{"compound": "Mg2InNbN4", "space_group": "Pmn2_1", "method": "r2SCAN meta-GGA", "NN Nb–N separation [angstrom]": 1.94, "NN Mg–N separation [angstrom]": 2.09, "NN In–N separation [angstrom]": 2.15}
{"compound": "RaFe2I8", "space_group": "P-1", "method": "r2SCAN+U+rVV10", "NN Fe–I separation [angstrom]": 2.55, "NN Ra–I separation [angstrom]": 3.58}
{"compound": "UHf3Se8", "space_group": "C2/m", "method": "r2SCAN+rVV10", "NN Hf–Se separation [angstrom]": 2.67, "NN U–Se separation [angstrom]": 2.80}
{"compound": "Cr4Co8Al3Ge", "space_group": "R-3m", "method": "r2SCAN meta-GGA", "NN Cr–Co separation [angstrom]": 2.43, "NN Co–Ge separation [angstrom]": 2.44, "NN Co–Al separation [angstrom]": 2.45}
{"compound": "Sr3Ni4Zn2", "space_group": "C2/m", "method": "r2SCAN meta-GGA", "NN Ni–Zn separation [angstrom]": 2.42, "NN Sr–Ni separation [angstrom]": 2.89}
{"compound": "Au2ZnSn", "space_group": "Pmmn", "method": "r2SCAN meta-GGA", "NN Au–Zn separation [angstrom]": 2.66, "NN Au–Sn separation [angstrom]": 2.82}
{"compound": "Zr2Co2Pd", "space_group": "P4/mbm", "method": "r2SCAN meta-GGA", "shortest Co–Co distance [angstrom]": 2.35, "NN Zr–Co separation [angstrom]": 2.58, "NN Co–Pd separation [angstrom]": 2.79}
{"compound": "Li4HfS4", "space_group": "C2/m", "method": "r2SCAN meta-GGA", "NN Li–S separation [angstrom]": 2.40, "NN Hf–S separation [angstrom]": 2.54}
{"compound": "Ba2BeH6", "space_group": "P-3m1", "method": "r2SCAN meta-GGA", "NN Be–H separation [angstrom]": 1.68, "NN Ba–H separation [angstrom]": 2.68}
{"compound": "Mg6RhAu5", "space_group": "Cmmm", "method": "r2SCAN meta-GGA", "NN Mg–Rh separation [angstrom]": 2.74, "NN Mg–Au separation [angstrom]": 2.75}
{"compound": "Rb3Nd2TbO6", "space_group": "C2/m", "method": "r2SCAN meta-GGA", "NN Tb–O separation [angstrom]": 2.34, "NN Nd–O separation [angstrom]": 2.42, "NN Rb–O separation [angstrom]": 2.92}
{"compound": "La7TcBr12", "space_group": "R-3", "method": "r2SCAN+rVV10", "NN La–Tc separation [angstrom]": 2.82, "NN La–Br separation [angstrom]": 3.02}
{"compound": "CaPd4GaSn2", "space_group": "R-3m", "method": "r2SCAN meta-GGA", "NN Pd–Ga separation [angstrom]": 2.46, "NN Pd–Sn separation [angstrom]": 2.63, "NN Ca–Pd separation [angstrom]": 3.19}
{"compound": "CrMoF6", "space_group": "R-3", "method": "r2SCAN+U", "NN Cr–F separation [angstrom]": 1.91, "NN Mo–F separation [angstrom]": 2.06}
{"compound": "Y2Pt2Ga", "space_group": "Immm", "method": "r2SCAN meta-GGA", "NN Pt–Ga separation [angstrom]": 2.62, "NN Y–Pt separation [angstrom]": 2.94}
{"compound": "YAu2Ge", "space_group": "Cmcm", "method": "r2SCAN meta-GGA", "NN Au–Ge separation [angstrom]": 2.69, "NN Y–Ge separation [angstrom]": 3.04}